Sc2Te (I4/mmm, no. 139) by r2SCAN meta-GGA -> nearest-neighbour Sc–Sc distance 2.91 Å, nearest-neighbour Sc–Te distance 2.94 Å
PbHgNa2 (Cmcm, no. 63) by r2SCAN meta-GGA -> nearest-neighbour Hg–Pb distance 2.93 Å, nearest-neighbour Na–Pb distance 3.26 Å
Ag14CuGe (Amm2, no. 38) by r2SCAN meta-GGA -> nearest-neighbour Cu–Ag distance 2.82 Å, nearest-neighbour Ag–Ge distance 2.83 Å, nearest-neighbour Ag–Ag distance 2.86 Å
tellurium (Cmmm, no. 65) by r2SCAN+rVV10 -> nearest-neighbour Te–Te distance 2.77 Å
C10H12Nd2O14 (P-1, no. 2) by r2SCAN+rVV10 -> nearest-neighbour H–O distance 0.98 Å, nearest-neighbour H–C distance 1.09 Å, nearest-neighbour C–O distance 1.25 Å, nearest-neighbour Nd–O distance 2.40 Å
MgPd3Pt6 (P21/m) by r2SCAN meta-GGA -> nearest-neighbour Mg–Pt distance 2.70 Å, nearest-neighbour Pt–Pt distance 2.73 Å, nearest-neighbour Pd–Pd distance 2.76 Å
ZnPdIrSc (F-43m, no. 216) by r2SCAN meta-GGA -> nearest-neighbour Ir–Zn distance 2.71 Å, nearest-neighbour Pd–Zn distance 2.71 Å, nearest-neighbour Sc–Ir distance 2.71 Å
Ir2WNb (P4/mmm, no. 123) by r2SCAN meta-GGA -> nearest-neighbour Nb–Ir distance 2.78 Å, nearest-neighbour W–Ir distance 2.78 Å
RuLuAsO (P4/nmm, no. 129) by r2SCAN meta-GGA -> nearest-neighbour Lu–O distance 2.23 Å, nearest-neighbour Ru–As distance 2.41 Å
Zn16AgZr2 (R3m, no. 160) by r2SCAN meta-GGA -> nearest-neighbour Zn–Zn distance 2.46 Å, nearest-neighbour Ag–Zn distance 2.64 Å, nearest-neighbour Zr–Zn distance 2.92 Å
C16H18RuS2 (P-1, no. 2) by r2SCAN+rVV10 -> nearest-neighbour C–H distance 1.08 Å, nearest-neighbour C–C distance 1.39 Å, nearest-neighbour C–S distance 1.75 Å, nearest-neighbour Ru–C distance 2.20 Å
CaTaIr2 (P4/mmm) by r2SCAN meta-GGA -> nearest-neighbour Ta–Ir distance 2.68 Å, nearest-neighbour Ca–Ca distance 3.13 Å